Calculations on the reaction GeH3* + H* → GeH2* + H2(g) (elimination from an adsorbed fragment; the group's H leaves with the other site's H) at two bonded surface atoms (Ge-GeH3 and Ge-H) on H-terminated Ge(110) except at the reaction site (1.36 nm² cell) with HSE06-D3(BJ)//r2SCAN+rVV10 (remark: not checked against measurements) yield an activation barrier of 1.94 eV. Calculations on Al-terminated NiAl(100) with subsurface interstitial F (the most weakly bound atom of an adsorbed layer of 10.6 F atoms/nm² (7 per cell), with the others left on the surface, most stable site 2.15 to 4.3 Å deep) with rev-vdW-DF2 yield a height of F above the clean surface's top atoms of -3.96 Å, a distance from F to the nearest Al of 1.85 Å, a distance from F to the nearest Ni of 2.23 Å, a distance from F to the nearest other F of the layer of 5.71 Å and a Bader charge of F of -1.00 e. With ωB97M-V/SMD//B3LYP-D4 with 12 explicit outer waters, we obtain for the complex formation step C6H5N3 + [Rh(H2O)6]³⁺ ⇌ [Rh(C6H5N3)(H2O)5]³⁺ + H2O in aqueous medium (ligand, in any protonation state: benzotriazole) (remark: this method missed its lab check; the method's mean absolute error on like measurements is 2.5 log units) a log10 of the binding constant at 25 °C of 7.4 and a standard Gibbs energy of reaction at 25 °C of -42.4 kJ/mol. Calculations on an ordered monolayer of the aminosilane C8H21NSi (O-H* + R-SiMe2(NMe2) → O-SiMe2R* + HNMe2, R = butyl) on hydroxylated rutile SnO2(110), with 4.7 terminal OH and 4.7 bridging OH per nm² (2.33 molecules per nm², 1 per cell) with BEEF-vdW on rev-vdW-DF2 geometries (remark: this kind of calculation missed its lab check; sensitive to the slab's thickness; such changes were mostly too negative) yield a change in work function on coating (the step in the vacuum level, with no band bending) of -0.17 eV. Calculations on the band of the bend of OH bonded to Si (the higher in wavenumber of 2 such; one mode per cell) at the reacting site before the step O-Ru(C5H5)* + H2O + H2O → O-Ru(OH)* + CpH + H2O (earlier: RuCp2 binds at O-H and loses Cp as CpH) on hydroxylated α-cristobalite SiO2(101) (single silanols, 4.9 OH/nm²) (1.6 nm² cell) with r2SCAN+rVV10 (remark: such values missed their lab check in r2SCAN+rVV10) yield a harmonic wavenumber of 1047 cm-1. With HSE06 at r2SCAN's lattice, we obtain for B_Al-Ca_Al in aluminum nitride (charge -1, Cs symmetry) a bond length B-N (the shortest at the defect) of 1.449 Å. Calculations on Zr on Hf's site next to Zr on Hf's site in HfO2 [Pca21] (charge -1, spin 1/2, about C1 symmetry, nucleus: Zr with 7 O at 2.08 to 2.27 Å, part of the defect and with the most spin) with DD-PBE0 on HSE06 geometries (remark: hardly checked against measurements for such a metal; much of the isotropic part may be the PAW potential's error; the isotropic part is numerically unsure by about 3 MHz; the electron may be partly the host's own; the orbital term is left out, and may be large; the isotropic part lacks core polarization) yield an isotropic ⁹¹Zr hyperfine coupling a of 49.9 MHz. With r2SCAN+rVV10 + harmonic transition-state theory on rescaled rev-vdW-DF2 geometries and vibrations, we obtain for inward diffusion of O at the Al/Ru-terminated RuAl(110) surface (the most weakly bound atom of an adsorbed layer of 5.3 O atoms/nm² (4 per cell), with the others left on the surface, from its most stable site up to 2.15 Å deep to that 2.15 to 4.3 Å deep) (remark: not checked against measurements; the slab may have a lower magnetic state) a log10 of the rate constant in s⁻¹ (200 °C) of -7.8, a log10 of the rate constant in s⁻¹ (300 °C) of -4.2 and a log10 of the rate constant in s⁻¹ (400 °C) of -1.7.